We ran LC-ωPBE + transition-state theory with a kT/h prefactor on the •C≡Si3 defect near the SiO2/4H-SiC(11-20) interface (0.8 Å into the 4H-SiC from interface 1, total charge 0, reaction: C• + H2 → C-H + H) (remark: one path at one site in one model; the same calculation in HSE06 missed its lab check) and found that its log10 of the ZPE-corrected forward rate constant in s⁻¹ at 125 °C is 9.1, its log10 of the ZPE-corrected forward rate constant in s⁻¹ at 400 °C is 10.9, its log10 of the reverse-reaction rate per second with zero-point vibrational energy correction, 125 °C is 5.8 and its log10 of the reverse-reaction rate per second with zero-point vibrational energy correction, 400 °C is 8.9.